First-principles data

According to DFT-r2SCAN, As1 Pd1 V6 in #200 has a nearest neighbours (V–V) of 2.36 Å, a nearest neighbours (V–As) of 2.65 Å and a nearest neighbours (V–Pd) of 2.66 Å.
At the DFT-HSE06 level, Li1 S4 Sb1 Zr1 in #74 shows a calculated least direct gap of 1.05 eV, a calculated band gap with spin-orbit coupling of 0.97 eV and a calculated least direct gap with spin-orbit coupling of 1.05 eV.
At the r2SCAN+U level, Ce1 I5 K1 Li1 in #15 shows a band centre from the valence band top (filled shells, I 5p) of -1.38 eV.
At the DFT-r2SCAN level, Cu2 Ir1 La2 in #12 shows a mean Bader basin volume (La) of 23.5 Å³, a mean Bader basin volume (Ir) of 26.6 Å³ and a mean Bader basin volume (Cu) of 20.5 Å³.